{"compound": "Ta5Al3", "space_group": "Cmmm", "system": "Si dopant on an Al site (Si(Al)) (next to 4 Al and 8 Ta), substitution level 1/12", "method": "GAM", "density of states within about 0.4 eV of the Fermi level [states/eV per atom]": 0.533}
{"compound": "Nb6Co2BiSb", "space_group": "Pm", "method": "r²SCAN", "density of states within about 0.4 eV of the Fermi level [states/eV per atom]": 0.710, "shear modulus (Hill average) [GPa]": 61.78, "Young's modulus (Hill average) [GPa]": 162.8, "energy of mixing from Nb3CoBi and Nb3CoSb in the P21/m structure [meV/atom]": 2.399, "Poisson's ratio (Hill average)": 0.317, "longitudinal speed of sound in a polycrystal [km/s]": 5.015}